With r2SCAN ΔSCF on r2SCAN+rVV10 geometries, we obtain for a B atom (bonded to 3 Cl, and to O of the surface) of intact adsorbed BCl3 on clean m-HfO2(001) (surface concentration Γ = 0.95 nm⁻²) (remark: its lab check passed, but had no case like this; the surface is metastable, as it has a lower form; at best metastable, as a reacted form is lower; a bond of the surface opens) a core-level B 1s binding energy (from the vacuum level of the adsorbate-free surface, calibrated to one measured line) of 198.66 eV.